First-principles data

Crystal, Case, Functional, Remark, Energy relative to 0.875 perovskite BaTiO3 + 0.125 rock-salt BaO [meV per formula unit]
perovskite BaTiO3 with 1 Ti vacancy and 2 O vacancies in 8 formula units, "lowest arrangement found, stress-free", r²SCAN+rVV10, not checked against measurements, 282.5